First-principles data

Within DFT-PBEsol, the (10-10) surface of Mg6In2Ga (P-62m) (20.8 Å film) (remark: doubtful: the k-mesh, or the interpolation on it, may be too coarse) is found to have a density of states within about 0.2 eV of the Fermi level of 0.329 states/eV per atom.
Within BLYP, the (11-20) surface of CrTi2ZrN4 (R3m) (7.6 Å thin film) is found to have a work function of 2.6 eV.
Zr5AgSn3 (P63/mcm) was studied in hybrid DFT (HSE06), where its density of states within about 0.4 eV of the Fermi level equals 0.561 states/eV per atom.
A Ca_Pt^{0} center in Ca2Pt3Cu (R-3m) (24-atom cell, chemical potentials of the pure elements) was studied in TM (remark: doubtful: it includes the strain energy of another functional's geometry), where its formation energy equals 2.3 eV.
Within hybrid DFT (HSE06), the (101) surface of BaGd2PdO5 (P4/mbm) (8.7 Å film) (remark: doubtful: it includes the strain energy of another functional's geometry) is found to have a surface energy of 1.2 J/m².
Within PET-MAD-S 1.6 (machine-learned potential), the (001) surface of Ra2AuO3 (Immm) (20.1 Å film) is found to have a surface energy of 0.4 J/m².
Sc6Zn6Sn2Si (C2/m) was studied in DFT (LDA), where its density of states within about 0.4 eV of the Fermi level equals 0.699 states/eV per atom and its energy of mixing from Sc2Zn2Sn and Sc2Zn2Si in the Cmmm structure equals 11.95 meV/atom.
SnGeSe4 (P2/m) was studied in rev-vdW-DF2, where its volume equals 24 Å³ per atom.
The (010) surface of RhNi3Si2 (Pmc21) (6.9 Å thin film) was studied in hybrid DFT (HSE06), where its density of states within about 0.2 eV of the Fermi level equals 0.239 states/eV per atom.
Within PBEsol+SOC, CoAg3Cu2 (C2/m) is found to have a magnetic moment of 0.2 μB per atom.
The (010) surface of Nb5Al (Cmmm) (20.4 Å thin film) was studied in hybrid DFT (HSE06), where its theoretical band gap equals 0.0 eV.
Within DFT-PBEsol, Sn substituting for Sc (site 2 of 2) in Sc2S3 (Fddd) (1 in 16) is found to have a theoretical widest gap near the Fermi level of 0.311 eV and a theoretical gap between filled and empty levels of 0.000 eV. In the lab, undoped Sc2S3 (Fddd) shows a band gap of 2.8 eV.
Within hybrid DFT (HSE06), half-Heusler TiPtGe (F-43m) is found to have a theoretical widest gap near the Fermi level of 1.654 eV and a theoretical gap between filled and empty levels of 1.654 eV.
Within DFT-PBEsol, In2TeS (Ima2) (remark: doubtful: the cell and its end members may not have kept one structure) is found to have an energy of mixing from InTe and InS in the I4/mcm structure of 25.95 meV/atom.
Within DFT (r2SCAN), a Co_Pt center (site 2 of 4) in TiPt4Ni3Si8 (Pm) (1 of 8 replaced) is found to have a substitution energy of 0.8 eV.
Within DFT (r2SCAN), the (10-10) surface of Zr2VC (P63/mmc) (11.1 Å film) (remark: doubtful: the cells may differ in a second way, such as a distortion that only some of them made, so their differences needn't come from the stated change) is found to have a largest spin moment on one atom of 2.381 μB.
A Zr_Ca center in BaSrCa2Pt (P2/m) (1 of 12 replaced) was studied in DFT (r2SCAN), where its density of states within about 0.4 eV of the Fermi level equals 0.834 states/eV per atom.
Within DFT-PBEsol, ScWO4 (Cmmm) is found to have a lowest optical phonon at the zone centre (negative if imaginary) of 115.0 cm⁻¹.
A Sb_Si center (site 3 of 3) in Ti3Ta3Si4 (C2) (1 of 12 replaced) was studied in hybrid DFT (HSE06), where its density of states within about 0.4 eV of the Fermi level equals 0.268 states/eV per atom.
A Co_Ni center (5-fold site) in UNi2As2 (Cmme) (1 of 12 replaced) was studied in DFT-PBEsol, where its lattice constant a equals 5.838 Å, its lattice constant b equals 5.839 Å, its lattice constant c equals 9.019 Å, its mean distance from the doped site to its 5 nearest neighbours equals 2.279 Å and its change in volume per atom equals -0.329 %.
Within DFT-PBEsol, a neutral Cu interstitial in BaAg2CuF8 (I-4) (24-atom cell) is found to have a density of states within about 0.4 eV of the Fermi level of 0.402 states/eV per atom, a spin polarisation near the Fermi level of -4.46 %, a net spin moment of the cell of 2.639 μB and a largest spin moment on one atom of 0.710 μB.
Within DFT (r2SCAN), a Sn_Al center (site 2 of 4) in Ti7Cu3Al4 (P4mm) (doped with 12.5% tin) is found to have a lattice constant a of 2.824 Å, a lattice constant c of 26.99 Å, a mean distance from the doped site to its 12 nearest neighbours of 2.892 Å and a change in volume per atom of 1.421 %.
Within r2SCAN+rVV10, a Ca_i^{0} center in K2CaSn2S4 (C2/m) (27-atom cell, chemical potentials of the pure elements) (remark: doubtful: it includes the strain energy of another functional's geometry) is found to have a formation energy of -1.7 eV.
The (11-20) surface of Mn2Co2SiGe (P-6m2) (4.0 Å film) was studied in DFT (LDA), where its magnetic moment equals 1.1 μB per atom.